At the r2SCAN level, CdHg2SeTe2 in P3m1 shows a volume of 33 Å³/atom.